First-principles data

| crystal | space group | system | method | remark | result | observed |
|---|---|---|---|---|---|---|
| diamond-cubic Ge | Fd-3m | - | PBEsol (partly with r²SCAN force constants) + Boltzmann transport (3- and 4-phonon and isotope scattering) | the host's gap nearly or wholly closes in this functional; only informally compared with measurements | lattice contribution to the thermal conductivity at 200 K 79.6 W/mK; lattice contribution to the thermal conductivity at room temperature 49.9 W/mK; lattice contribution to the thermal conductivity at 400 K 36.1 W/mK; lattice contribution to the thermal conductivity at 600 K 22.4 W/mK | thermal conductivity 60.2 W/(m K) (diamond, 300 K) |
| amorphous In-Ga-Zn-O (In:Ga:Zn = 4:1:1) | - | O atom (bonded to 2 In, 1 Ga and 1 Zn; 3.50 Å from the defect) at interstitial H (charge -1; as a hydroxyl; nearest metals In at 2.5 Å, Zn at 2.6 Å, In at 2.7 Å, In at 2.7 Å and In at 3.0 Å) | LAK on r²SCAN geometries | such values missed their lab check; a learned potential made the glass; it may ionize in a larger cell; metals trap two of the electrons, and in HSE06 such forms are almost never as stable as charge +1 | ¹⁷O quadrupole coupling constant (C_Q) -2.04 MHz | - |
| gaseous RhS2⁻ | - | singlet, anion of: rhodium disulfide | ωB97X-D3(BJ) | a ground state's spin is unsure; lacks the spin-orbit correction | zero-point energy EZP 0.068 eV | - |
| α-Ga2O3 | R-3c, No. 167 | Br dopant on an O site | HSE06 + a hydrogenic model with r²SCAN's band mass | the host's gap may be too narrow; this method missed its lab check | (1+/0) charge transition level above the VBM 4.62 eV; (1+/0) charge transition level below the CBM 0.02 eV | - |
| OCHNCH(O)CO* → OCHNCHCO* + O* on Cu(111) | - | - | rev-vdW-DF2 | this method missed its lab check | activation energy from the adsorbed reactant 0.85 eV | - |
| wurtzite GaN | P6_3mc, No. 186 | Ge dopant on a N site, net spin 1 μB at charge 0 and 0 μB at charge -1 | HISS | such barriers missed their lab check, and real ones can be far lower | classical thermal barrier for electron capture from the 1D configuration-coordinate model, starting charge state 0 0.58 eV; electron capture barrier from Marcus theory (initial charge state 0) 0.67 eV; Marcus-theory energy barrier to hole capture, initial charge -1 1.04 eV | - |
| tetragonal OSn | - | H dopant on an O site, in the growth that favours it most, with chemical potentials relative to the elements of -0.71 eV for H and -2.93 eV for O | r²SCAN+rVV10 with HSE06 band edges | an unsure finite-size correction; not checked against measurements | E_form at the VBM (q = +1) 1.60 eV; formation energy with the Fermi level at midgap 1.74 eV | - |
| C on S's site beside C on S's site in the same plane in free-standing monolayer 2H-MoS2 | - | - | dielectric-dependent range-separated hybrid r²SCAN | such values missed their lab check | (1−/2−) charge transition level above the VBM 2.81 eV; (1−/2−) charge transition level below the CBM -0.05 eV; ε(-1/-2) vs. vacuum -3.85 eV | - |